First-principles data

We ran r2SCAN on monoclinic Rb12O5F2 [C2/m, monoclinic] and found that its mass density is 3.79 g cm⁻³, its E_hull (compound itself excluded from the hull) is 48 meV per atom and its cohesive energy is 2.71 eV per atom.

We ran r2SCAN, against HSE06's band edges on In substituting for Ti in tetragonal Sr4Ti3O10 [I4/mmm, tetragonal] and found that its energy of the defect's acceptor level (E_VBM = 0) is 0.46 eV and its depth ΔE of the deepest defect level from the closer of Ec and Ev is 0.46 eV.

We ran r2SCAN on orthorhombic Hf3B4 [Immm, orthorhombic] and found that its bulk modulus B is 223 GPa.

We ran r2SCAN+rVV10 on tetragonal SrCuSF [P4/nmm, tetragonal] and found that its shear modulus G is 39 GPa and its Young's modulus is 101 GPa.

When Pt substituting for Cu in monoclinic Cu3In2GaSe6 [C2, monoclinic] is calculated with the study of a defect (r2SCAN, along one configuration coordinate), the FWHM of the defect emission band at 300 K is 0.26 eV and the defect Huang-Rhys factor S is 22.5.

Experiment gives In4Sn3O12 (phase not stated) an optical gap of 3.5 eV (film, 1e+21 carriers per cm³, 298 K, rough value, sputtered at room temperature, degenerate n-type, optical transmission). When triclinic In4Sn3O12 [P-1, triclinic] is calculated with HSE06, the calculated energy band gap is 2.8 eV.

We ran r2SCAN on rhombohedral ordered Cd0.8Zn0.2S [R3m, rhombohedral] and found that its energy of the next band above the CBM at the same k-point, relative to the CBM is 1.23 eV, its minimum VB1–VB2 splitting over states near the VBM is 0.00 eV, its mh* along the lightest direction is 0.76 m_0, its hole effective mass in the heaviest direction is 3.44 m_0, its absolute VBM offset between spin channels is 0.00 eV and its energy separation to the next band at the valence band maximum is 0.00 eV.

We ran HSE06 on YSc5N6 [C2/m] and found that its calculated energy band gap is 0.9 eV.